Compound	Space group	Theory	Result
CuMoF6	I4/mmm	r2SCAN+U	hole effective mass in the ab plane 10 m0; c-axis hole mass mh,c 3.1 m0
LiCuThS3	Cmcm	r2SCAN meta-GGA	hole effective mass along [010] 0.74 m0; a-axis hole effective mass 2.9 m0; c-axis hole mass mh,c 3.1 m0
C17H13AgClN3S	P-1	r2SCAN+rVV10	c-axis hole mass mh,c 4.8 m0
RbNa2B6O10Cl	P212121	r2SCAN meta-GGA	c-axis hole mass mh,c 6.5 m0; hole effective mass along [010] 6.9 m0; a-axis hole effective mass 20 m0
Ca6N3HI2	P-3m1	r2SCAN meta-GGA	hole effective mass in the ab plane 1.9 m0
Rb3PbSn2Cl9	P-3m1	r2SCAN+rVV10	hole effective mass in the ab plane 0.15 m0; c-axis hole mass mh,c 0.14 m0
Cs2CaCuBr5	Cmc21	r2SCAN+rVV10	a-axis hole effective mass 1.5 m0; c-axis hole mass mh,c 4.5 m0
Fr2SrTa2O7	I4/mmm	r2SCAN meta-GGA	hole effective mass in the ab plane 2.1 m0
RbNpGeO5	C2/c	r2SCAN meta-GGA	effective mass of holes at 18° to the bc-plane normal 11 m0; hole effective mass along [010] 40 m0
C12H8Cl2N2	P21/c	r2SCAN+rVV10	c-axis hole mass mh,c 45 m0
C13H14N2O5S	P-1	r2SCAN+rVV10	hole effective mass at 20° from the c* axis 3.5 m0; valence-band hole effective mass at an angle of 20° to a 21 m0
C13H11ClO4	P-1	r2SCAN+rVV10	a-axis hole effective mass 2.0 m0
Ba2Ca2P2Se	I4/mmm	r2SCAN+rVV10	hole effective mass in the ab plane 1.9 m0; c-axis hole mass mh,c 0.31 m0
K3Cm(PO4)2	P21/m	r2SCAN meta-GGA	hole effective mass along [010] 5.2 m0; mh* (5° from c) 40 m0
AuGa5Te8	C2	r2SCAN+rVV10	effective mass of holes at 2° to the bc-plane normal 0.27 m0; hole effective mass along [010] 0.69 m0; mh* (2° from c) 1.2 m0
alpha-MoTe2	-	r2SCAN+rVV10	hole effective mass in the ab plane 1.2 m0; c-axis hole mass mh,c 1.9 m0